Computed values

| formula | space group | system | method | E_cleav [meV Å⁻²] | isotropic part of the surface stress tensor (positive for tension) [N/m] |
|---|---|---|---|---|---|
| CdCl2-type NiI2 | R-3m | (0001) face, I-terminated, with Ni beneath | r2SCAN+U+rVV10 | 16.1 | 0.0 |
| AgAuCl4 | C2/c | (100) face, Cl-terminated, with Cl and AgAu beneath | r2SCAN+rVV10 | 16.1 | 0.0 |
| Pt2Te3 | R-3m | (0001) surface, ending in Te over Pt, Te and Te | r2SCAN+rVV10 | 31.1 | 1.1 |
| SbSiSe3 | R-3 | (0001) surface, ending in 3 Se over Si | r2SCAN+rVV10 | 17.7 | 0.1 |